First-principles data

- Pt2AuAl [P4/mmm], on the lattice of Pt2CuAl: optPBE-vdW (remark: doubtful) Fermi-surface average of v_F 3.891 10⁵ m/s